Simulation summary

- triclinic C14H8Cd3N10S6 (P-1, no. 2): r2SCAN+rVV10 bulk modulus K 16 GPa